According to r²SCAN, Pb2PaVO6 (P21/c) has an E_form of -2.46 eV atom⁻¹.